WMo₃Te₆Se₂ [P6̄m2, hexagonal]
functional: r2SCAN+D4
minimum eigenvalue of the hole effective-mass tensor: 0.81 m_0
splitting between the top two valence bands at the VBM: 0.08 eV
average in-plane electron effective mass: 0.31 m_0

Al₃PS₃ [Pmm2, orthorhombic]
functional: a calculation of effective masses (r2SCAN on HSE06's structure, without spin-orbit coupling)
minimum eigenvalue of the hole effective-mass tensor: 0.49 m_0
largest principal effective mass of holes: 24.14 m_0
splitting between the top two valence bands at the VBM: 0.82 eV
smallest vertical gap to the next band up among states near the conduction band edge: 0.91 eV
minimum splitting between the top two valence bands near the VBM: 0.79 eV
abs(Ec↑ − Ec↓): 0.00 eV